DFT results

[r²SCAN+rVV10] Fm-3m silver(110) on a R-3m cuprous ferrite (01-12) substrate (remark: this method failed a lab check: work of separation): work of separation = 1.14 J/m²
[r²SCAN+rVV10] Ibam Ba2ZnBi2(010) on I222 Ag2BaSnSe4(001): work of separation = 0.573 J/m², shortest distance across = 3.06 Å, interface dipole = -1.48 eV
[r²SCAN+rVV10] Pnma dinickel silicide (100) on a C2/c bismuth vanadate (010) substrate (remark: this method failed a lab check: work of separation): work of separation = 1.45 J/m²
[r²SCAN+rVV10] R-3m PtCoO2(01-12) on P-43m Cu3TaTe4(110) (remark: this method failed a lab check: work of separation): work of separation = 0.858 J/m²
[r²SCAN+rVV10] Fm-3m copper(111) on a Fm-3m aluminum(111) substrate, fit 2: work of separation = 2.95 J/m², shortest distance across = 2.37 Å, contact potential = 0.879 eV
[r²SCAN+rVV10] Cmcm strontium pyrotantalate (010) on a Fd-3m germanium(110) substrate: work of separation = 0.680 J/m², shortest distance across = 2.10 Å, interface dipole = -1.47 eV
[r²SCAN+rVV10] Pnma lanthanum indate (100) on a Pn-3m cuprous oxide (110) substrate, fit 2: work of separation = 1.40 J/m², shortest distance across = 1.79 Å, interface dipole = -0.554 eV
[r²SCAN+rVV10] Cmcm ZrSi2(021) on Fm-3m Cu(110), fit 3: work of separation = 2.96 J/m², shortest distance across = 2.17 Å, contact potential = 0.327 eV
[r²SCAN+rVV10] P4/mmm CoPt(100) on a Pnma gadolinium orthogallate (100) substrate (remark: this method failed a lab check: work of separation): work of separation = 1.71 J/m²
[r²SCAN+rVV10] F-43m GaAs(110) on Pm-3m KTaO3(110), fit 3: work of separation = 0.833 J/m², shortest distance across = 1.92 Å, interface dipole = 0.963 eV
[r²SCAN+rVV10] Pm-3m MgAu(111) on a R3m zirconium dichloride (0001) substrate (remark: this method failed a lab check: work of separation): work of separation = 0.349 J/m²
[r²SCAN+rVV10] I4_1/a calcium molybdate (112) on a P-42_1m AgYTe2(100) substrate, fit 2: work of separation = 0.729 J/m², shortest distance across = 2.23 Å, interface dipole = -1.16 eV
[r²SCAN+rVV10] Cmcm YGe3(010) on a Pm-3m ZrIr3(100) substrate: work of separation = 5.76 J/m², shortest distance across = 2.54 Å, contact potential = -0.121 eV
[r²SCAN+rVV10] P4/mbm Hf3Si2(100) on a Pnma dinickel germanide (100) substrate: work of separation = 4.67 J/m², shortest distance across = 2.32 Å, contact potential = -1.44 eV
[r²SCAN+rVV10] Fm-3m niobium carbide (100) on a P4/mmm iron palladium (001) substrate: work of separation = 3.47 J/m², shortest distance across = 2.05 Å, contact potential = -0.668 eV
[r²SCAN+rVV10] I4/m Ti4O5(001) on a P4_12_12 tellurium dioxide (101) substrate (remark: this method failed a lab check: work of separation): work of separation = 2.40 J/m²
[r²SCAN+rVV10] Fm-3m copper(100) on a P6_3/mmc strontium(0001) substrate, fit 2: work of separation = 1.90 J/m², shortest distance across = 2.76 Å, contact potential = 1.79 eV
[r²SCAN+rVV10] P21/m PbTi3O7(001) on P63/mmc WSe2(0001): work of separation = 0.316 J/m², shortest distance across = 2.96 Å, interface dipole = 0.118 eV
[r²SCAN+rVV10] P6_3mc aluminum nitride (11-20) on a P-42_1m barium triselenide (001) substrate: work of separation = 0.787 J/m², shortest distance across = 1.97 Å, interface dipole = -0.973 eV
[r²SCAN+rVV10] I-4 Ni3P(110) on Fm-3m TiN(100): work of separation = 2.46 J/m², shortest distance across = 1.96 Å, contact potential = 2.05 eV
[r²SCAN+rVV10] Im-3m Nb(110) on P21/c ZrO2(110), fit 2 (remark: this method failed a lab check: work of separation): work of separation = 2.07 J/m²
[r²SCAN+rVV10] P6_3/mmc AuSn(10-10) on a Pmc2_1 InGaN2(010) [wurtzite (10-10)] substrate (remark: this method failed a lab check: work of separation): work of separation = 1.82 J/m²
[r²SCAN+rVV10] P4/nmm zirconium silicon selenide (001) on a Fm-3m silver(100) substrate: work of separation = 0.937 J/m², shortest distance across = 2.64 Å, contact potential = 0.610 eV
[r²SCAN+rVV10] P4/mbm rubidium tetrafluoroaluminate (001) on a Fm-3m lead telluride (100) substrate: work of separation = 0.138 J/m², shortest distance across = 3.69 Å, interface dipole = -0.208 eV